formula  symmetry  case  method  remark  result
initially bare Rh(100), after adsorbing 7.0 I per nm²  -  1.15 nm² cell  RPBE//r2SCAN+rVV10  r2SCAN+rVV10 missed its lab check on level shifts; r2SCAN+rVV10's magnetism here may be an artefact  Φ 3.60 eV; Φ(modified) − Φ(unmodified) -1.32 eV
RuAl  Pm-3m  free-standing 1.83 nm diameter [110] nanowire, 84 atoms per repeat, as Al42Ru42  DFT-r2SCAN  this method missed its lab check on elements' work functions; magnetic here, unlike the bulk, perhaps spuriously  work function Φ 4.34 eV
atomic oxygen adsorbed as a layer on Si/Ti-terminated Ti₅Si₃(0001)  -  lateral cell area: 1.44 nm²  rev-vdW-DF2  the program warned about an electronic state; a lone adsorbate has a lower form  surface work function at 0.7 adsorbates/nm² 4.51 eV
VSi2  P6222  free-standing 0.97 nm diameter [2-1-10] nanowire, 27 atoms per repeat, as V9Si18  PBEsol on rescaled r2SCAN geometries  this method missed its lab check on elements' work functions; partly reconstructed from the ideal cut  work function Φ 4.51 eV
H-covered Mo(100) at a coverage of 10.1 H atoms/nm², starting from the clean surface  -  A = 0.79 nm² per surface cell  RPBE//r2SCAN+rVV10  r2SCAN+rVV10 missed its lab check on level shifts; r2SCAN+rVV10's magnetism here may be an artefact  Φ 4.63 eV; Φ(modified) − Φ(unmodified) 0.72 eV
Ti  P63/mmc  free-standing 0.61 nm diameter [2-1-10] nanowire, 5 atoms per repeat  RPBE on rescaled r2SCAN geometries  this method missed its lab check on elements' work functions; partly reconstructed from the ideal cut  work function Φ 3.49 eV
Re (rhenium)  P6₃/mmc  isolated [21̄1̄0] nanowire with a diameter of 1.25 nm, made, 23 atoms/cell  DFT-r2SCAN  this method missed its lab check on elements' work functions  work function Φ 4.74 eV
ZrSi₂ (zirconium disilicide)  Cmcm  unsupported (110) film with a thickness of 0.48 nm, made, 8-atomic-layer slab with two Si-terminated surfaces, each cleaved 0.37 Å above the underlying Si layer  DFT-r2SCAN  this method missed its lab check on elements' work functions; partly reconstructed from the ideal cut  work function Φ 4.68 eV
initially bare ZrN(100), after replacing 9.5 N per nm² by O  -  0.84 nm² cell  rev-vdW-DF2//r2SCAN+rVV10  -  Φ 3.92 eV; Φ(modified) − Φ(unmodified) 1.19 eV
Al3Hf  I4/mmm  free-standing 1.88 nm thick (112) film, D022 structure, 8 atomic layers  PBEsol on rescaled r2SCAN geometries  this method missed its lab check on elements' work functions  work function Φ 4.05 eV
Cl-covered Ir(100) at a coverage of 10.2 Cl atoms/nm², starting from the clean surface  -  A = 1.18 nm² per surface cell  r2SCAN+rVV10  this method missed its lab check on level shifts  Φ 5.81 eV; Φ(modified) − Φ(unmodified) 0.08 eV
TiSi₂ (titanium disilicide)  Cmcm  isolated [001] nanowire with a diameter of 0.95 nm, made, 18 atoms per unit cell, composition Ti₆Si₁₂  DFT-r2SCAN  this method missed its lab check on elements' work functions; magnetic here, unlike the bulk, perhaps spuriously  work function Φ 4.25 eV
Cu₃Al  Pmmn  unsupported (100) film with a thickness of 0.84 nm, made, 4-layer slab, cell setting with a shorter than b  RPBE on rescaled r2SCAN geometries  this method missed its lab check on elements' work functions  work function Φ 4.61 eV
adlayer of iPr-amd on Al/Cu-terminated θ-CuAl2(101)  -  1.88 nm² cell, iPr-amd: N,N'-diisopropylacetamidinate  rev-vdW-DF2  the surface itself rearranges; at best metastable in rev-vdW-DF2; may be far too high, as forms that rebuild the surface were set aside  surface work function at 2.7 adsorbates/nm² 2.75 eV; average net Bader charge on each adsorbate at 2.7 nm^-2 -0.95 e
ScAl  Pm-3m  free-standing 1 nm diameter [111] nanowire, 24 atoms per repeat, as Al12Sc12  PBEsol on rescaled r2SCAN geometries  this method missed its lab check on elements' work functions; partly reconstructed from the ideal cut  work function Φ 3.57 eV
Al(CH₃) adlayer on Al-terminated D0_23 ZrAl₃(110)  -  lateral cell area: 1.47 nm²  rev-vdW-DF2  -  surface work function at 8.2 adsorbates/nm² 4.52 eV; average net Bader charge on each adsorbate at 8.2 nm^-2 0.04 e; surface work function at 9.5 adsorbates/nm² 4.30 eV; surface work function at 10.2 adsorbates/nm² 4.40 eV; surface work function at 10.9 adsorbates/nm² 4.10 eV
NH/Ni₂Al₃(101̄1) adlayer system with Al termination  -  lateral cell area: 1.21 nm²  rev-vdW-DF2  the surface itself rearranges  surface work function at 6.6 adsorbates/nm² 2.88 eV; average net Bader charge on each adsorbate at 6.6 nm^-2 -1.66 e; surface work function at 8.3 adsorbates/nm² 2.81 eV; average net Bader charge on each adsorbate at 8.3 nm^-2 -1.64 e; surface work function at 10.8 adsorbates/nm² 2.44 eV; average net Bader charge on each adsorbate at 10.8 nm^-2 -1.61 e
Pd₂Al₃  P3̄m1  isolated [0001] nanowire with a diameter of 0.44 nm, made, 5 atoms per unit cell, composition Al₃Pd₂  RPBE on rescaled r2SCAN geometries  this method missed its lab check on elements' work functions  work function Φ 4.07 eV
F-covered Ag(111) at a coverage of 3.5 F atoms/nm², starting from the clean surface  -  A = 0.86 nm² per surface cell  r2SCAN+rVV10  this method missed its lab check on level shifts  Φ 5.57 eV; Φ(modified) − Φ(unmodified) 1.07 eV